## clean Ti(0001), ordered monolayer of the thiol C18H38S (R-SH → RS* + ½ H2, R = octadecyl)
BEEF-vdW on rev-vdW-DF2 geometries results
remark: this kind of calculation missed its lab check; r2SCAN+rVV10's magnetism here may be an artefact; at one density or more, without spin, though the layer may be magnetic
packing density with the lowest energy per molecule (out of 3.85, 4.49 and 5.39): 4.49 molecules/nm²